compound; space group; functional; bulk modulus K [GPa]
CrV2Te6; C2/m; r2SCAN+rVV10; 35
Ca1 Pd4 Sn2 Zn1; No. 166; DFT (r2SCAN); 75
Ni1 Rh6 Ru1; No. 123; DFT (r2SCAN); 274
Ag1 Al3 B4 O12; No. 155; DFT (r2SCAN); 179
Ca2 Cu4 Ga3 Pd1; No. 115; DFT (r2SCAN); 82
Cu1 Se3 Te4 Y8; No. 166; r2SCAN+rVV10; 68
Ca3 N1 Tl1; No. 221; DFT (r2SCAN); 53
Ni1 Rh3 Ti8; No. 123; DFT (r2SCAN); 168
In4 La1 Sc5; No. 123; DFT (r2SCAN); 59
Fe8 Ni1; No. 139; DFT (r2SCAN); 185
Mo1 Pt1 Rh1 V1; No. 47; DFT (r2SCAN); 277
Al2 Ca1 Ir1; No. 63; DFT (r2SCAN); 63